Q: What does PET-MAD-S 1.6 (machine-learned potential) give for HgLiFrSe$_{2}$ (I-4m2, No. 119)?
A: The shear modulus (Hill average) is 14.85 GPa, the Young's modulus (Hill average) is 37.12 GPa, the Poisson's ratio (Hill average) is 0.249, the longitudinal speed of sound in a polycrystal is 2.626 km/s, the transverse speed of sound in a polycrystal is 1.517 km/s and the elastic Debye temperature is 160.9 K.

Q: What does HSE give for Se substituting for O (site 4 of 7) in Ag2S2O7 (P-1) (3.57% Se)?
A: The calculated widest gap near the Fermi level is 3.375 eV and the calculated gap between filled and empty levels is 3.375 eV.

Task: estimate the HSE result for a neutral fluorine-site vacancy (VF) (2-fold site) in CsCOF$_{3}$ (P2$_{1}$/c, No. 14) (periodic cell with 24 atoms).
Answer: largest shift of a host atom 0.072 Å

Q: What does GGA-PBEsol give for Hg substituting for Au (4-fold site) in Ba2PdAu3Zn4 (P-4m2) (1 in 12)?
A: The density of states within about 0.4 eV of the Fermi level is 0.483 states/eV per atom.

Q: What does HSE give for a copper dopant on a tungsten site (CuW) in sanmartinite (WZnO$_{4}$) (site fraction 1/4)?
A: The calculated widest gap near the Fermi level is 1.743 eV, the calculated gap between filled and empty levels is 1.360 eV, the net spin moment of the cell is 3 μB and the largest spin moment on one atom is 0.976 μB.

Q: What does AM05 give for the (110) surface of TiAuAl (I4mm) (10.4 Å film) (remark: doubtful: it includes the strain energy of another functional's geometry)?
A: The surface energy is 1.73 J/m2.

Q: What does SOGGA give for the AgPdF$_{4}$(100) surface (C2/m, No. 12) (7.1 Å thick layer)?
A: The density of states within about 0.2 eV of the Fermi level is 0.252 states/eV per atom.

Q: What does GGA-PBEsol give for CuTeSe (P2$_{1}$3, No. 198)?
A: The density of states within about 0.4 eV of the Fermi level is 0.612 states/eV per atom.

Task: estimate the TASK result for the AgYSrSe$_{3}$(100) surface (P2$_{1}$/m, No. 11) (8.0 Å thick layer).
Answer: electron affinity 3.31 eV

Task: estimate the r²SCAN result for a neutral aluminum-site vacancy (VAl) in AlInAg$_{6}$ (P4/mmm, No. 123) (32-atom host supercell, chemical potentials taken from the elemental phases).
Answer: defect formation energy 0.71 eV

Q: What does MS-B86bl give for the (010) surface of MgHg2Te3 (Cc) (6.9 Å film)?
A: The ionization energy is 4.97 eV.

Q: What does N12 give for a palladium dopant on a nickel site (PdNi) (9-fold site) in Ni$_{2}$Pt$_{2}$TiHf$_{2}$As$_{4}$ (Pm, No. 6) (site fraction 1/6)?
A: The density of states within about 0.4 eV of the Fermi level is 0.383 states/eV per atom.

Task: estimate the r2SCAN-L result for PtIrTe$_{6}$ (R-3, No. 148).
Answer: density of states within about 0.2 eV of the Fermi level 0.402 states/eV per atom

Q: What does r2SCAN+D3(BJ) give for a two-dimensional crystal of TaTe$_{5}$ (Cmcm, No. 63) (2-layer slab) (remark: doubtful)?
A: The work function is 4.15 eV.

Q: What does GGA-PBEsol give for a lead dopant on a bismuth site (PbBi) (12-fold site) in Bi$_{5}$GaBa$_{2}$ (I4mm, No. 107) (site fraction 1/20) (remark: doubtful)?
A: The density of states within about 0.4 eV of the Fermi level is 0.493 states/eV per atom.

Task: estimate the HISS result for a neutral Bi vacancy (11-fold site) in Ba4Bi2O (P21/m) (28-atom cell).
Answer: calculated widest gap near the Fermi level 0.300 eV, net spin moment of the cell 1 μB and largest spin moment on one atom 0.024 μB

Task: estimate the r2SCAN+rVV10 result for a neutral aluminum-site vacancy (VAl) (13-fold site) in Al$_{5}$Ni$_{2}$Ti (I4/mmm, No. 139) (periodic cell with 32 atoms).
Answer: density of states within about 0.4 eV of the Fermi level 0.404 states/eV per atom

Q: What does r²SCAN give for Ga$_{2}$Ir$_{2}$La (P4/nmm, No. 129)?
A: The calculated band gap is 0.00 eV.

Task: estimate the optB86b-vdW result for MoWS$_{2}$Te$_{2}$ (P-3m1, No. 164).
Answer: calculated gap between filled and empty levels 0.000 eV

Task: estimate the HSE result for the neutral aluminum self-interstitial ($\mathrm{Al_{i}}$) in Al$_{5}$InSb$_{6}$ (P3m1, No. 156) (periodic cell with 48 atoms).
Answer: calculated widest gap near the Fermi level 0.521 eV and calculated gap between filled and empty levels 0.000 eV

Q: What does GGA-PBEsol give for a neutral O vacancy (next to 1 Al and 2 Nb) in AlNbO4 (P21212) (24-atom cell, from the pure elements)?
A: The defect formation energy is 6.30 eV.

Q: What does GGA-PBEsol give for a zirconium dopant on a niobium site (ZrNb) in AlMn$_{3}$Nb$_{2}$ (P6$_{3}$/mmc, No. 194) (site fraction 1/12)?
A: The density of states within about 0.4 eV of the Fermi level is 1.175 states/eV per atom, the spin polarisation near the Fermi level is 35.42 %, the net spin moment of the cell is 9.18 μB and the largest spin moment on one atom is 0.770 μB.

Q: What does HSE give for Sb substituting for Te (site 1 of 2) in Pb5SSe2Te2 (Fmm2) (1 in 6)?
A: The substitution energy is 1.28 eV.

Task: estimate the r²SCAN result for a lead dopant on an antimony site (PbSb) in half-Heusler RuZrSb (doped with 25% lead).
Answer: density of states within about 0.4 eV of the Fermi level 1.103 states/eV per atom